We ran r2SCAN+rVV10 on a surface Co atom (bonded to 9 Co, and to Mo of the adsorbate; 0.1 Å below the adsorbate-free surface's top heavy atom) beside the adsorbed product of the step MoO2Cl2 → MoOCl2* + O* on bare Co(0001) (coverage 1.19 per nm²) (remark: the product may have lower forms) and found that its shortest Co-Co bond distance is 2.32 Å, its longest Co-Co bond distance is 2.65 Å and its r(Co_surf–Mo_ads) is 2.21 Å.